DFT results

Ba3TeS2 [No. 71]
functional: r2SCAN+rVV10
electron DOS effective mass: 0.89 m₀
effective DOS Nc (T = 300 K): 2.1e+19 cm^-3
energy difference between the first and second conduction bands: 0.41 eV
effective mass of a hole (m*h): 0.74 m₀
m*_DOS,h: 0.87 m₀
hole effective density of states (Nv) at 300 K: 2.1e+19 cm^-3